- Y3ThFe8 (space group R3m): DFT-r2SCAN magnetisation μ0M in r2SCAN 0.88 T, self-consistent anisotropy field in r2SCAN -6.211 T, self-consistent bound on the energy product in r2SCAN 0 kJ/m³, self-consistent magnetic hardness κ in r2SCAN 0.00
- LiO2Y (space group P4/nmm, no. 129): DFT-r2SCAN density 4.30 g/cm³, energy above competing phases 150 meV/atom, cohesive energy 5.87 eV/atom [experiment: LiO2Y (phase not stated): density 4.12 g/cm³]
- B2CLaRh2 (space group I4/mmm, no. 139): DFT-r2SCAN bulk modulus 198 GPa
- Cu3H2Mo2O10 (space group P-1, no. 2): r2SCAN+U bulk modulus 40 GPa
- B1 AsGd: DFT-r2SCAN (remark: the magnetic order is undecided) magnetic moment 0.00 μB/atom
- AsBeCaF (space group P4/nmm, no. 129): DFT-r2SCAN shear modulus 45 GPa, Young's modulus 112 GPa
- fcc Ni: DFT-r2SCAN formation energy 0.00 eV/atom
- Bi2CoZr6 (space group P-62m, no. 189): DFT-r2SCAN formation energy -0.40 eV/atom
- stibnite S3Sb2 (space group Pnma, no. 62): DFT-HSE06 calculated least direct gap 1.96 eV [experiment: smallest direct gap 1.72 eV (single crystal, direct, optical absorption)]
- CuNaS2 (space group Pnnm, no. 58), (031) slab: DFT-r2SCAN surface energy 0.26 J/m2
- Rb2KInF6 (space group Fm-3m): DFT-HSE06 calculated least direct gap 7.78 eV
- As2Ca2OSr2 (space group I4/mmm, no. 139): DFT-r2SCAN magnetic moment 0.00 μB/atom